Calculated properties

DFT (r2SCAN) predicts that β-Cu$_2$V$_2$O$_7$ has a crystallographic density D$_x$ of 3.87 g/cm3, an energy above the convex hull of competing phases of -7 meV per atom and an energy of cohesion of 5.25 eV per atom. As measured, it has a density of 3.86 g/cm³ (β (ziesite), measured specific gravity, synthetic).
r²SCAN+rVV10 gives MgCd$_2$Te$_2$S [Cmc2$_1$] a crystallographic density D$_x$ of 4.90 g/cm3, an energy above the convex hull of competing phases of 91 meV per atom and an energy of cohesion of 2.91 eV per atom.
DFT (r2SCAN) predicts that BaAg$_4$As$_2$ [P4$_2$/mnm] has a crystallographic density D$_x$ of 7.91 g/cm3, an energy above the convex hull of competing phases of 24 meV per atom, an energy of cohesion of 3.15 eV per atom and a total density of states (TDOS) at E$_F$ of 0.18 per eV per atom.
r²SCAN+D4 gives AuBi$_2$ [P$\bar{3}$m1] a crystallographic density D$_x$ of 12.14 g/cm3 and a total density of states (TDOS) at E$_F$ of 0.453 per eV per atom.